crystal; space group; case; method; remark; result
Lu5GaS9; #2; Lu-site Zr, crystallographic site 2i, (x, y, z) = (0.36, 0.16, 0.77); r2SCAN with HSE06 band edges; further charges may be stable; FWHM at 300 K of the luminescence from hole capture by a centre of charge 0 0.36 eV
(001)-oriented TaCo2B surface; #14; top layer Ta, then B; DFT-r2SCAN; -; surface relaxation Δz of the outer Ta atoms (relative to the slab center, outward positive) -0.23 Å